Calculated properties

At the r2SCAN level, an extra Ru atom in amorphous SrTiO3 (charge +2, mean over cells' lowest sites) (remark: this method missed its lab check; a learned potential made the glass) shows a d_min(Ru–X), X = any neighbouring atom of 2.00 angstrom.